First-principles data

When Mn5FeGe2 in Amm2 (under +1.5% shear between [100] and [010]) is calculated with LDA, the net magnetic moment μ is 1.17 μB/atom.
When CoZnS2 in Cm is calculated with LDA, the net magnetic moment μ is 0.00 μB/atom.